Formula	System	Functional	Remark	Trap energy above the valence band of 1L WS$_2$, +2/+1 transition [eV]	(+2/+1) transition level below the conduction band minimum of monolayer WS$_2$ [eV]	+2/+1 trap level above the valence band edge of amorphous HfO$_2$ [eV]	CTL (+2/+1) depth below the a-HfO$_2$ CBM [eV]
sulfur on the oxygen site near the a-HfO$_2$/1L-WS$_2$ interface	2-coordinated site (all Hf) in amorphous HfO$_2$, 0.7 Å away from interface 1	HSE06+D3(BJ)	one site in one model; a metastable level; not converged with the cell's size; this method missed its lab check	1.19	0.88	2.45	3.10